First-principles data

Task: estimate the r²SCAN+rVV10 result for BiCsPb (#44).
Answer: net magnetic moment μ 0.0 μB per atom